ScInO₃ (space group C2/m, no. 12), same cell size and shape as InGaO₃ | PBEsol | computed smallest direct gap: 3.402 eV